We ran MACE-MPA-0 (machine-learned potential) on Bi2Pb2O7 in Fd-3m (remark: without LO-TO splitting) and found that its top zone-centre optical mode is 547 cm-1.